We ran r2SCAN+rVV10 on tetragonal Ga3Mg6Li2NaTe12 [#121] and found that its bulk elastic modulus is 34 GPa.
When K2SnSe2S [C2/m] is calculated with r2SCAN+rVV10, the enthalpy of formation is -1.1 eV per atom.
We ran r2SCAN+rVV10 on Tl2Sn2Te3 [R-3m] and found that its magnetic moment per atom is 0.0 Bohr magnetons per atom.
When triclinic CuCo7TeO32S7 [#1] is calculated with r2SCAN+U, the bulk elastic modulus is 76 GPa.
When K5Ir8B8 [I4/mmm] is calculated with r2SCAN+rVV10, the average volume per atom is 20 A^3/atom.
When orthorhombic InTl2Pd [#64] is calculated with r²SCAN, the average volume per atom is 24 A^3/atom.
When KSc22C17 [P-1] is calculated with r²SCAN, the bulk elastic modulus is 108 GPa.
We ran r²SCAN on hexagonal Cr3TeSe3 [#176] and found that its enthalpy of formation is -0.6 eV per atom.
We ran r²SCAN on rhombohedral Ga4Ni7Si3 [#146] and found that its D_calc is 7.99 g/cm^3, its E_hull (compound itself excluded from the hull) is 110 meV per atom, its energy of cohesion is 4.50 eV per atom and its total density of states (TDOS) at EF is 0.25 per eV per atom.
We ran r²SCAN on triclinic SnAgF6 [#2] and found that its shear modulus is 14 GPa and its elastic modulus is 35 GPa.
We ran HSE06 on trigonal Ti6Al4Na2RbN13 [#156] and found that its calculated Eg is 0.0 eV.
We ran r2SCANh on monoclinic In3AsTe3 [#8] and found that its average volume per atom is 34 A^3/atom.
We ran r2SCAN+rVV10 on monoclinic Bi3Lu5S12 [#6] and found that its average volume per atom is 23 A^3/atom.
We ran HSE06 on Ba4C7 [I-42d] and found that its calculated Eg is 1.5 eV.
When tetragonal GaZr2Sb3 [#115] is calculated with r²SCAN, the calculated Eg is 0.0 eV.
We ran r²SCAN on tetragonal Cu3NiW2Hf3 [#107] and found that its r.m.s. velocity on the Fermi surface is 4.62 10⁵ m/s.
When cubic Tl3AsTe3 [#198] is calculated with r2SCAN+rVV10, the magnetic moment per atom is 0.0 Bohr magnetons per atom.
When Ti3O [P6222] is calculated with r²SCAN, the D_calc is 4.87 g/cm^3, the E_hull (compound itself excluded from the hull) is 38 meV per atom, the energy of cohesion is 5.72 eV per atom and the total density of states (TDOS) at EF is 0.70 per eV per atom.
When the (100) face of cubic Nb4CuS8 [#216] is calculated with PBEsol, the surface formation energy is 0.4 J m-2.
When the (010) face of orthorhombic beryllium silicon nitride (BeSiN2) [#29] is calculated with r²SCAN, the surface formation energy is 2.6 J m-2.
We ran r2SCAN+rVV10 on orthorhombic WInBiO6 [#29] and found that its D_calc is 8.68 g/cm^3, its E_hull (compound itself excluded from the hull) is 37 meV per atom and its energy of cohesion is 5.38 eV per atom.
When HfPtGe [P63mc] is calculated with r2SCANh, the average volume per atom is 19 A^3/atom.
We ran HSE06+D3 on tetragonal AlRbTe2 [#122] and found that its average volume per atom is 35 A^3/atom.
When hexagonal Ni3Lu4Si3I [#187] is calculated with r²SCAN, the area-averaged γ of the equilibrium crystal shape (ECS) is 0.66 J m-2, the Wulff area fraction of the main facet family is 68 %, the equilibrium morphology flatness is 4.57, the crystal elongation from the Wulff construction is 1, the equilibrium morphology sphericity is 0.66 and the energy of formation for a particle 5 nanometres in size is -0.745 eV per atom.
We ran r²SCAN on monoclinic Sr5Ge2 [#15] and found that its shear modulus is 14 GPa and its elastic modulus is 35 GPa.
When tetragonal RuTi2O6 [#136] is calculated with r²SCAN, the enthalpy of formation is -2.6 eV per atom.
We ran r2SCAN+rVV10 on cubic strontium disulfide (SrS2) [#205] and found that its enthalpy of formation is -1.6 eV per atom.
We ran r2SCAN+rVV10 on the (101) face of tetragonal Al2TeO6 [#136] and found that its ionization potential is 7.4 eV.
When the (010) surface of Cs2PdAu2 [Cmce] is calculated with r2SCAN+rVV10, the surface formation energy is 0.3 J m-2.
When orthorhombic ordered Cu2Te0.5S0.5 [#20] (element: Cu, temperature: 600, vacancies: 0) is calculated with PET-MAD corrected by r2SCAN+rVV10, by classical dynamics, the log Cu tracer diffusivity (or upper bound) in the defect-free crystal at 600 K is -5.05 log₁₀ of cm²/s, the log₁₀ of the MD-simulated 600 K Cu ionic conductivity σ (defect-free lattice, DFT-corrected machine-learning potential, may be an upper limit) is 0.31 S/cm and the activation energy of copper self-diffusion in the defect-free crystal from molecular dynamics with a DFT-corrected interatomic potential is 0.21 eV.
When TaGa2Al [I4/mmm] is calculated with r²SCAN, the D_calc is 9.33 g/cm^3, the energy of cohesion is 4.53 eV per atom and the total density of states (TDOS) at EF is 0.153 per eV per atom.
We ran r²SCAN on MnGaN2 [P-4m2] and found that its shear modulus is 65 GPa and its elastic modulus is 173 GPa.